First-principles data

DFT-r2SCAN gives P on the As site in hexagonal potassium zinc arsenide (KZnAs) (P-6m2, no. 187) (site fraction 1/12) a unit cell dimension a of 4.187 Å, a lattice parameter c of 5.178 Å, a ⟨d⟩ from the doped site to its 3 NNs of 2.339 Å and a relative change in volume per atom of -0.673 %.